Simulation summary

| formula | space group | system | theory | remark | γ_surf [J m-2] |
|---|---|---|---|---|---|
| spinel LiTi2O4(310) | - | - | r²SCAN | - | 1.3 |
| NbV2 | Fd-3m | (211) surface | r2SCAN+rVV10 | - | 3.1 |
| rhombohedral Cs2NaP3O9(10-11) | #146 | - | r²SCAN | - | 0.2 |
| tetragonal Zr2CN(110) | #123 | - | r²SCAN | - | 1.6 |
| orthorhombic SeCl2(102) | #19 | - | r2SCAN+D4 | - | 0.1 |
| Heusler Ru2FeSi(110) | - | - | r²SCAN | - | 2.5 |
| tetragonal LiMgMn2GeAs(001) | #99 | - | r²SCAN | - | 0.6 |
| sulvanite-type Cu3TaSe4(210) | - | - | r2SCAN+rVV10 | - | 0.8 |
| cubic HgZn3S4(100) | #215 | - | r2SCAN+rVV10 | - | 0.8 |
| γ-MoC | P-6m2 | (30-31) surface | r²SCAN | - | 3.5 |
| rhombohedral FrPbAt3(02-21) | #167 | - | r2SCAN+rVV10 | - | 0.2 |
| orthorhombic In4GaN5(120) | #33 | - | r2SCAN+rVV10 | - | 1.8 |
| orthorhombic HfZr2O(103) | #52 | - | r²SCAN | - | 1.9 |
| GdTaO3 | Amm2 | (131) surface | r²SCAN | may be polar | 1.6 |
| orthorhombic HfZrAu6(001) | #25 | - | r²SCAN | - | 1.4 |
| orthorhombic MgAu2O4(111) | #20 | - | r²SCAN | may be polar | 1.4 |